Computed values

aniline adsorbed on fluorinated bixbyite In2O3(111), with 10.1 F per nm², molecular adsorbate, areal density 0.56 nm⁻² by r2SCAN+rVV10 (remark: one of several forms of this termination; a bond of the surface opens) => shortest bond length between an N atom of the adsorbate and an In atom of the surface 2.26 Å, closest H···F hydrogen-bonding contact, adsorbate N-H as donor 1.83 Å, largest change in C-N bond length on adsorption 0.051 Å, largest change in N-H bond length on adsorption 0.023 Å, largest Δd(C-C) on adsorption -0.010 Å